Relaxed structures from a DFT study of interstitial O near the interface of amorphous HfO2 on amorphous InGaZnO4

They can include metastable forms and reference structures, such as a clean host or a free molecule. Learned potentials proposed many of the starting structures, and made any amorphous part.

A periodic cell (Ga20Hf40In20O161Zn20, charge -2), relaxed in HSE06:
261
Lattice="11 0 0 0 11 0 0 0 26.3517" pbc="T T T"
O 7.966 1.109 0.033
O 6.117 8.415 0.104
In 1.769 9.308 0.275
O 5.273 0.067 0.455
O 4.383 5.736 0.453
Ga 0.844 4.335 0.704
O 3.494 8.288 0.68
O 10.385 5.588 0.846
Zn 5.322 2.007 1.015
In 9.651 2.073 0.97
O 0.229 7.963 1.138
O 7.712 9.815 1.503
Zn 7.014 7.425 1.555
O 7.226 5.373 1.672
In 4.944 9.563 1.823
In 1.931 1.039 1.918
O 1.866 5.384 1.931
In 9.744 9.542 1.921
O 0.8 10.28 1.87
O 0.769 2.819 1.95
Zn 7.362 0.594 2.14
O 3.696 2.148 2.155
Ga 9.033 5.48 2.218
In 3.681 6.614 2.249
O 8.814 7.429 2.278
O 6.674 2.376 2.392
Ga 0.697 6.771 2.478
O 9.276 3.633 2.624
O 9.351 0.793 2.677
O 5.428 7.734 2.748
O 3.295 10.48 2.744
Zn 3.01 3.791 2.801
Zn 6.306 4.164 2.994
O 2.025 7.845 3.1
O 4.57 4.856 3.412
O 5.92 10.812 3.417
O 10.501 5.902 3.601
Ga 1.772 9.655 3.553
Zn 4.335 0.962 3.69
In 0.144 3.82 3.798
Zn 8.298 2.423 3.973
O 10.318 9.242 3.96
O 1.285 0.612 4.072
O 2.05 4.008 4.468
O 7.696 5.902 4.472
In 9.136 7.538 4.513
In 10.288 0.294 4.679
In 5.851 7.153 4.721
O 3.745 6.839 4.817
O 7.327 8.599 4.94
Ga 6.882 10.332 4.89
O 6.812 3.224 5.033
O 10.17 2.576 5.112
O 8.242 0.595 5.245
O 2.346 9.54 5.324
O 3.879 1.739 5.372
In 3.686 4.824 5.451
Ga 7.292 4.768 5.896
Ga 3.066 8.021 6.022
In 2.149 0.631 6.075
Zn 5.558 2.054 6.159
O 5.681 5.614 6.245
O 6.025 -0.001 6.368
O 9.854 7.403 6.455
O 0.114 10.684 6.546
O 4.804 8.412 6.69
Zn 0.304 8.71 6.766
Ga 10.692 2.941 6.894
Ga 7.957 0.875 7.14
O 0.073 4.718 7.123
O 1.783 7.393 7.125
O 1.253 2.076 7.332
O 3.302 4.735 7.431
O 8.297 4.756 7.39
Ga 9.711 5.924 7.517
Ga 4.945 10.046 7.512
O 9.415 1.93 7.745
Zn 5.634 6.917 7.711
O 3.232 10.687 7.712
O 6.655 2.066 7.779
Zn 1.655 5.601 7.885
O 8.596 10.366 7.959
In 10.482 0.219 8.636
O 7.224 7.325 8.7
O 0.599 9.249 8.728
Zn 2.168 2.239 9.032
O 3.979 2.757 9.143
Ga 4.184 4.603 9.117
O 5.774 10.359 9.118
In 7.555 3.328 9.201
O 10.412 6.422 9.202
O 4.502 6.573 9.224
Ga 2.299 9.973 9.156
In 7.671 9.213 9.338
Zn 5.252 1.337 9.379
O 1.419 0.462 9.743
O 6.03 4.625 9.663
O 9.387 3.875 9.905
Ga 0.004 8.028 9.942
O 3.524 8.925 10.014
O 2.497 5.345 10.06
O 9.47 0.824 10.369
In 6.364 6.55 10.488
Ga 3.21 7.087 10.511
O 9.402 8.664 10.506
O 6.57 1.983 10.681
O 1.302 2.855 10.705
Ga 9.729 5.483 10.673
O 4.108 0.553 10.956
O 1.438 7.712 11.026
Ga 4.876 9.823 10.998
O 6.564 8.812 11.13
In 10.335 2.511 11.25
O 8.185 6.042 11.525
Zn 1.942 0.79 11.63
Ga 1.839 4.362 11.59
In 7.931 0.866 11.871
O 0.093 5.198 11.873
O 4.68 6.695 11.895
O 3.658 3.917 12.049
In 4.785 2.124 12.212
In 8.672 8.286 12.404
O 8.708 2.673 12.494
O 1.423 10.036 12.665
O 0.279 1.43 12.811
Zn 7.931 4.37 12.849
O 4.398 9.449 12.758
Ga 1.294 8.226 12.887
O 8.872 10.303 12.898
Ga 4.521 5.215 12.979
O 6.257 0.996 13.237
O 2.957 1.449 13.33
O 10.549 7.559 13.274
O 6.052 4.199 13.378
O 2.195 6.644 13.402
Zn 10.665 10.675 13.354
Zn 5.621 8.257 13.493
O 1.334 3.994 13.607
O 7.364 7.656 13.803
Zn 3.166 10.462 13.781
Hf 0.193 5.711 13.997
O 9.317 4.921 14.118
Hf 1.302 2.191 14.353
O 4.265 5.45 14.814
O 1.679 8.579 14.905
Hf 6.705 1.192 15.125
O 0.378 0.138 15.337
Hf 3.014 7.091 15.302
Zn 8.319 7.053 15.318
O 4.795 8.135 15.345
O 10.467 2.69 15.502
O 7.537 3.032 15.547
Hf 5.785 4.236 15.546
O 8.366 0.261 15.603
O 4.991 2.319 15.561
O 3.034 10.668 15.68
O 1.54 5.732 15.799
O 10.028 6.195 16.018
O 5.602 10.802 16.05
Hf 9.145 4.253 16.089
O 7.169 5.626 16.09
O 2.32 2.332 16.157
Hf 9.886 0.998 16.451
Hf 1.392 9.77 16.57
O 7.747 8.4 16.693
Hf 4.001 1.026 16.823
Hf 5.857 8.945 16.827
O 2.529 7.907 17.236
O 10.863 8.315 17.215
Hf 0.583 6.459 17.431
O 5.397 4.302 17.528
O 10.936 4.276 17.458
Hf 1.782 3.407 17.746
O 10.498 10.634 17.861
O 8.387 4.528 17.982
O 5.257 7.338 17.975
O 5.674 1.383 18.147
O 2.479 10.764 18.074
O 9.331 2.011 18.154
Hf 6.757 5.894 18.24
Hf 9.117 8.812 18.187
O 3.387 2.351 18.485
O 2.133 5.254 18.597
O 5.116 9.808 18.612
O 7.998 10.444 18.651
O 0.897 2.189 18.98
O 8.145 7.192 19.07
Hf 3.614 8.419 19.07
Hf 5.204 3.152 19.236
Hf 9.892 3.813 19.22
O 10.61 6.046 19.269
Hf 9.648 0.553 19.591
O 1.654 7.817 19.71
Hf 6.299 0.234 19.794
Hf 2.5 0.854 19.834
O 5.899 5.156 19.87
O 9.98 8.779 20.045
O 6.849 2.423 20.193
Hf 1.395 5.83 20.425
O 4.521 1.24 20.491
O 8.655 4.8 20.49
O 2.961 9.902 20.54
O 0.485 0.135 20.581
O 9.656 2.295 20.695
O 4.274 7.511 20.68
O 0.413 4.131 20.817
O 4.13 3.794 20.867
Hf 9.27 6.717 20.854
O 8.157 0.182 20.968
Hf 0.761 9.114 21.085
O 2.23 2.01 21.534
O 5.999 9.903 21.472
Hf 7.595 3.545 21.694
Hf 4.705 5.647 21.672
O 0.176 7.021 21.755
O 7.91 7.813 21.837
Hf 0.325 2.346 21.9
O 2.565 5.929 22.034
Hf 4.2 9.203 22.292
Hf 4.141 2.316 22.381
O 6.555 5.173 22.362
Hf 7.941 9.761 22.388
O 2.11 8.69 22.604
O 10.114 9.516 22.601
O 8.992 5.649 22.831
O 4.028 0.189 22.874
O 6.217 2.439 22.879
O 5.113 7.392 23.1
O 8.839 2.865 23.161
O 4.179 4.278 23.272
O 0.557 0.861 23.452
Hf 1.563 6.968 23.485
O 0.463 3.445 23.556
Hf 7.286 6.724 23.57
O 8.559 0.119 24.005
O 7.295 8.782 24.108
O 3.286 2.089 24.341
Hf 9.708 4.455 24.318
Hf 10.434 10.411 24.397
Hf 7.42 1.974 24.51
O 4.013 9.256 24.507
O 6.161 0.34 24.568
O 0.125 6.037 24.607
O 2.979 6.362 24.723
Hf 4.166 0.228 24.903
O 5.927 5.885 24.92
O 0.667 8.635 24.911
Hf 1.216 2.054 25.003
Hf 3.993 4.368 25.234
O 8.537 6.392 25.227
O 8.168 3.683 25.41
Hf 4.62 7.427 25.351
O 5.537 3.116 25.796
Hf 7.317 10.054 25.793
O 10.869 0.763 25.944
O 10.695 3.3 25.923
Hf 10.182 7.29 25.876
O 9.341 9.257 25.886
O 2.231 3.701 25.994
O 2.425 0.354 26.121
Zn 6.804 4.759 26.257

A periodic cell (Ga20Hf40In20O160Zn20), relaxed in r2SCAN:
260
Lattice="11 0 0 0 11 0 0 0 26.3517" pbc="T T T"
O 7.926 1.065 0.053
O 6.094 8.38 0.093
In 1.76 9.279 0.248
O 5.241 0.046 0.458
O 4.396 5.684 0.455
Ga 0.845 4.309 0.703
O 3.481 8.245 0.681
In 9.62 2.075 0.946
O 10.374 5.56 0.859
Zn 5.305 1.983 1.013
O 0.237 7.927 1.123
O 7.657 9.765 1.522
Zn 7.018 7.45 1.557
O 7.211 5.379 1.68
In 4.902 9.539 1.83
In 1.92 1.008 1.912
In 9.725 9.533 1.88
O 0.785 10.254 1.855
O 0.744 2.79 1.952
O 1.861 5.336 1.951
Zn 7.332 0.571 2.105
O 3.696 2.115 2.17
Ga 9.02 5.46 2.225
In 3.668 6.582 2.239
O 8.815 7.418 2.284
O 6.663 2.366 2.409
Ga 0.683 6.733 2.469
O 9.33 0.753 2.641
O 9.245 3.606 2.64
Zn 2.982 3.752 2.81
O 5.421 7.707 2.755
O 3.253 10.421 2.817
Zn 6.264 4.163 2.931
O 2.012 7.795 3.12
O 4.553 4.82 3.425
O 5.885 10.814 3.402
O 10.487 5.879 3.616
Ga 1.67 9.593 3.56
Zn 4.284 0.924 3.71
In 0.126 3.791 3.796
Zn 8.207 2.428 3.935
O 10.375 9.231 3.938
O 1.267 0.605 4.075
O 2.035 3.942 4.499
O 7.711 5.896 4.517
In 9.157 7.538 4.5
In 10.247 0.311 4.614
In 5.856 7.132 4.718
O 3.738 6.792 4.841
Ga 6.872 10.323 4.846
O 7.342 8.597 4.958
O 6.788 3.224 5.081
O 8.21 0.624 5.205
O 10.145 2.57 5.15
O 3.814 1.709 5.395
O 2.128 9.418 5.397
In 3.688 4.768 5.46
Ga 7.29 4.767 5.932
Ga 3.039 7.96 6.036
In 2.077 0.608 6.073
Zn 5.508 2.064 6.115
O 6.025 0.012 6.333
O 5.682 5.616 6.306
O 9.913 7.433 6.453
O 0.038 10.72 6.508
O 4.782 8.44 6.656
Zn 0.394 8.736 6.677
Ga 10.652 2.939 6.908
Ga 7.897 0.878 7.085
O 0.104 4.689 7.177
O 1.843 7.349 7.257
O 3.275 4.584 7.444
O 1.105 1.95 7.492
O 8.315 4.807 7.453
Ga 9.781 5.95 7.489
Ga 4.919 10.082 7.467
O 6.589 2.071 7.748
Zn 5.614 6.994 7.685
O 3.198 10.687 7.695
O 9.29 2.042 7.823
O 8.612 10.418 7.926
Zn 1.694 5.558 7.969
In 10.533 0.242 8.563
O 0.625 9.279 8.669
O 7.147 7.389 8.786
Zn 2.231 2.188 9.033
In 7.722 3.283 9.059
Ga 4.192 4.544 9.094
O 5.76 10.387 9.066
O 4.021 2.707 9.239
O 10.428 6.393 9.212
O 4.534 6.498 9.195
Ga 2.332 9.924 9.168
Zn 5.381 1.352 9.325
In 7.689 9.277 9.313
O 6.058 4.436 9.706
O 1.524 0.428 9.827
Ga 0.031 8.043 9.88
O 2.533 5.328 10.065
O 3.641 8.974 10.06
O 9.314 3.798 10.27
O 9.534 0.722 10.397
In 6.381 6.34 10.418
Ga 3.256 7.114 10.469
O 9.448 8.72 10.459
O 6.869 1.934 10.616
Ga 9.818 5.479 10.721
O 1.408 2.795 10.77
O 1.492 7.749 10.953
O 4.325 0.747 11.096
Ga 4.946 9.982 11.068
In 10.458 2.359 11.204
O 6.832 9.527 11.276
O 8.262 6.22 11.441
Zn 2.304 0.848 11.565
Ga 1.897 4.35 11.624
In 7.897 0.396 11.745
O 0.196 5.236 11.867
O 4.812 6.775 11.856
In 5.286 2.496 12.003
O 3.726 3.949 12.063
In 8.796 8.27 12.392
O 1.449 10.056 12.602
Ga 1.374 8.232 12.849
O 4.473 9.492 12.798
Ga 4.407 5.351 13.003
O 10.735 1.637 13.065
O 8.991 10.204 13.051
O 6.54 1.204 13.183
Zn 7.723 5.332 13.168
O 10.634 7.519 13.235
O 6.072 4.333 13.255
O 2.37 6.657 13.331
O 2.685 1.365 13.371
Zn 10.784 10.698 13.374
Zn 5.651 8.217 13.502
O 1.385 4.01 13.602
O 7.397 7.386 13.69
Zn 3.153 10.458 13.807
O 9.357 4.792 13.988
Hf 0.212 5.686 13.998
Hf 1.207 2.204 14.378
O 4.274 5.472 14.84
O 1.705 8.586 14.85
Hf 6.723 1.212 15.13
Hf 3.037 7.131 15.326
O 4.846 8.14 15.318
O 0.386 0.154 15.353
Zn 8.334 7.137 15.398
O 4.959 2.326 15.487
O 7.51 3.054 15.525
O 8.354 0.267 15.637
O 10.419 2.714 15.59
Hf 5.752 4.229 15.56
O 3.044 10.632 15.707
O 1.529 5.774 15.755
O 10.013 6.181 15.917
O 7.171 5.64 16.015
O 5.582 10.812 15.998
Hf 9.12 4.262 16.083
O 2.276 2.345 16.151
Hf 9.876 0.995 16.492
O 7.747 8.476 16.643
Hf 1.376 9.777 16.583
Hf 3.983 1.05 16.798
Hf 5.849 8.991 16.838
O 2.512 7.923 17.223
O 10.83 8.302 17.165
Hf 0.576 6.46 17.424
O 5.378 4.3 17.5
O 10.916 4.32 17.455
Hf 1.752 3.406 17.757
O 8.354 4.538 17.95
O 5.24 7.348 17.94
O 10.499 10.626 17.886
O 5.657 1.394 18.107
O 2.437 10.77 18.074
O 9.289 2.013 18.18
Hf 6.728 5.913 18.238
Hf 9.113 8.832 18.198
O 3.365 2.356 18.479
O 2.119 5.275 18.575
O 5.093 9.828 18.608
O 7.975 10.451 18.646
O 0.85 2.185 18.971
O 8.117 7.207 19.033
Hf 3.59 8.431 19.076
Hf 5.186 3.152 19.232
Hf 9.864 3.825 19.218
O 10.58 6.067 19.253
Hf 9.628 0.565 19.621
O 1.626 7.831 19.692
Hf 6.284 0.24 19.798
Hf 2.484 0.852 19.836
O 5.856 5.18 19.839
O 9.96 8.781 20.043
O 6.835 2.422 20.177
Hf 1.381 5.839 20.42
O 4.51 1.238 20.475
O 8.607 4.806 20.461
O 2.947 9.908 20.538
O 0.464 0.145 20.597
O 9.616 2.32 20.72
O 4.259 7.511 20.667
O 0.395 4.139 20.793
O 4.115 3.787 20.858
Hf 9.253 6.71 20.853
O 8.137 0.189 20.979
Hf 0.739 9.12 21.096
O 2.218 2.018 21.525
O 5.98 9.899 21.461
Hf 7.611 3.509 21.7
Hf 4.692 5.64 21.664
O 0.154 7.015 21.752
O 7.883 7.799 21.819
Hf 0.315 2.35 21.904
O 2.553 5.921 22.026
O 6.546 5.144 22.337
Hf 4.181 9.192 22.293
Hf 4.132 2.31 22.379
Hf 7.917 9.75 22.39
O 2.097 8.676 22.597
O 10.092 9.508 22.588
O 8.985 5.619 22.819
O 4.005 0.177 22.863
O 6.207 2.416 22.87
O 5.098 7.37 23.094
O 8.82 2.844 23.201
O 4.17 4.267 23.265
O 0.546 0.846 23.444
Hf 1.547 6.95 23.49
O 0.463 3.445 23.551
Hf 7.274 6.694 23.557
O 8.537 0.098 24.015
O 7.285 8.749 24.106
O 3.284 2.084 24.339
Hf 9.692 4.435 24.335
Hf 10.412 10.402 24.391
Hf 7.379 1.964 24.536
O 3.988 9.233 24.51
O 6.141 0.305 24.559
O 0.111 6.012 24.611
O 2.959 6.33 24.731
Hf 4.148 0.211 24.897
O 5.916 5.844 24.9
O 0.639 8.611 24.888
Hf 1.208 2.034 25.001
Hf 3.997 4.323 25.231
O 8.519 6.347 25.227
Hf 4.608 7.393 25.337
O 8.182 3.641 25.482
O 5.56 3.061 25.773
Hf 7.288 10.018 25.791
O 10.848 0.747 25.941
O 10.705 3.287 25.912
Hf 10.166 7.265 25.874
O 9.322 9.238 25.907
O 2.24 3.666 26.01
O 2.411 0.341 26.119
Zn 6.809 4.768 26.256
